DFT results

With r2SCAN+rVV10, we obtain for a Si atom (bonded to 2 H and 2 I) of intact adsorbed SiH2I2 on bare Si(100), with buckled dimers (p(2×2)) (coverage 0.85 per nm²) (remark: at best metastable, as a reacted form is lower) a shortest Si–H bond length of 1.47 angstrom, a longest Si–H bond length of 1.48 angstrom, a shortest Si–I bond length of 2.43 angstrom, a longest Si–I bond length of 2.51 angstrom and a vertical distance above the highest heavy atom of the adsorbate-free surface of 2.2 angstrom.
With r2SCAN+rVV10, we obtain for a Si atom (bonded to 3 H and N; Si-N 1.74 Å; one of 2 alike) of intact adsorbed trisilylamine on (0001) face of ruthenium with 25% of its hcp hollows filled by oxygen in a 2×2 superstructure (adsorbate coverage of 0.99 per nm²) (remark: at best metastable, as a reacted form is lower) a shortest Si–H bond length of 1.47 angstrom, a longest Si–H bond length of 1.57 angstrom and a vertical distance above the highest heavy atom of the adsorbate-free surface of 1.8 angstrom.
Calculations on a Si atom (in SiH3; bonded to 3 H, and to 3 Cu of the surface) of the adsorbed product of the step SiH4 → SiH3* + H* on clean (111) surface of copper (adsorbate coverage of 1.14 per nm²) with r2SCAN+rVV10 (remark: the product may have lower forms) yield a shortest Si–H bond length of 1.49 angstrom, a longest Si–H bond length of 1.57 angstrom, a smallest r(Si–Cu) to a substrate atom of 2.39 angstrom, a largest Si(adsorbate)–Cu(surface) bond distance of 2.50 angstrom and a vertical distance above the highest heavy atom of the adsorbate-free surface of 2.0 angstrom.
With r2SCAN+rVV10, we obtain for a Si atom (in H6NSi3; bonded to 2 H and N, and to 2 Mo of the surface; one of 3 alike) of reacted trisilylamine (split into H7NSi3 (on Mo) and 2 × H (on Mo)) on clean (110) surface of molybdenum (adsorbate coverage of 0.89 per nm²) (remark: other products may be lower) a shortest Si–H bond length of 1.49 angstrom, a longest Si–H bond length of 1.62 angstrom, a bond distance R(Si–N) of 1.81 angstrom, a smallest r(Si–Mo) to a substrate atom of 2.56 angstrom, a largest Si(adsorbate)–Mo(surface) bond distance of 2.62 angstrom and a vertical distance above the highest heavy atom of the adsorbate-free surface of 2.1 angstrom.
Calculations on a Si atom (bonded to 3 H and N; one of 2 alike) of intact adsorbed trisilylamine on bare TiSi2 (001) substrate (C54 phase) (adsorbate coverage of 0.64 per nm²) with r2SCAN+rVV10 (remark: the thin slab distorts; the surface is metastable, as it has a lower form; at best metastable, as a reacted form is lower; a bond of the surface opens) yield a shortest Si–H bond length of 1.48 angstrom, a longest Si–H bond length of 1.54 angstrom, a bond distance R(Si–N) of 1.72 angstrom and a vertical distance above the highest heavy atom of the adsorbate-free surface of 3.1 angstrom.
Calculations on a Si atom (in H3O3Si; bonded to 2 H and O, and to O of the surface) of the adsorbed product of the step O-SiH3* + O3 → O-SiH2(OOOH)* (earlier: SiH3(NiPr2) binds at O-H and loses NiPr2 as HNiPr2) on α-cristobalite SiO2 (101) with silanol number αOH = 4.9 nm⁻² (single silanols) (adsorbate coverage of 0.61 per nm²) with r2SCAN+rVV10 (remark: the product may have lower forms) yield a shortest Si–H bond length of 1.47 angstrom, a longest Si–H bond length of 1.48 angstrom, a bond distance R(Si–O) of 1.67 angstrom, an interatomic distance of the Si-O bond (adsorbate to substrate) of 1.63 angstrom and a vertical distance above the highest heavy atom of the adsorbate-free surface of 1.2 angstrom.
Calculations on a Si atom (bonded to 3 H and N) of gaseous (diisopropylamino)silane (SiH3(NiPr2)) (single molecule in vacuum) with r2SCAN+rVV10 yield a shortest Si–H bond length of 1.48 angstrom, a longest Si–H bond length of 1.49 angstrom and a bond distance R(Si–N) of 1.72 angstrom.
Calculations on a Si atom (bonded to 3 H and N; one of 2 alike) of intact adsorbed trisilylamine on clean (100) surface of TiN (adsorbate coverage of 0.86 per nm²) with r2SCAN+rVV10 (remark: at best metastable, as a reacted form is lower) yield a shortest Si–H bond length of 1.47 angstrom, a longest Si–H bond length of 1.50 angstrom, a bond distance R(Si–N) of 1.77 angstrom and a vertical distance above the highest heavy atom of the adsorbate-free surface of 2.8 angstrom.
With r2SCAN+rVV10, we obtain for a Si atom (in H9NSi3; bonded to 4 H and N, and to O of the surface) of reacted trisilylamine (rearranged) on clean (100) surface of MgO (adsorbate coverage of 0.71 per nm²) (remark: other products may be lower) a shortest Si–H bond length of 1.51 angstrom, a longest Si–H bond length of 1.61 angstrom, a bond distance R(Si–N) of 1.97 angstrom, an interatomic distance of the Si-O bond (adsorbate to substrate) of 1.93 angstrom and a vertical distance above the highest heavy atom of the adsorbate-free surface of 2.0 angstrom.
Calculations on a Si atom (bonded to 2 H and 2 N, and to O of the surface) of intact adsorbed SiH2(NHtBu)2 on OH-terminated m-HfO2(-111) (terminal OH: 2.3 nm⁻², bridging OH: 2.3 nm⁻²) (adsorbate coverage of 0.76 per nm²) with r2SCAN+rVV10 yield a shortest Si–H bond length of 1.47 angstrom, a longest Si–H bond length of 1.50 angstrom, a shortest Si–N bond length of 1.89 angstrom, a longest Si–N bond length of 1.98 angstrom, an interatomic distance of the Si-O bond (adsorbate to substrate) of 1.73 angstrom and a vertical distance above the highest heavy atom of the adsorbate-free surface of 0.7 angstrom.
With r2SCAN+rVV10, we obtain for a Si atom (in SiH3; bonded to 3 H, and to 2 Ta of the surface; one of 2 alike) of reacted Si2H6 (split into 2 × SiH3 (on Ta)) on bare, distorted (100) surface of cubic TaN (adsorbate coverage of 0.65 per nm²) (remark: the thin slab distorts; the surface is metastable, as it has a lower form; other products may be lower) a shortest Si–H bond length of 1.49 angstrom, a longest Si–H bond length of 1.63 angstrom, a smallest r(Si–Ta) to a substrate atom of 2.60 angstrom, a largest Si(adsorbate)–Ta(surface) bond distance of 2.91 angstrom and a vertical distance above the highest heavy atom of the adsorbate-free surface of 1.8 angstrom.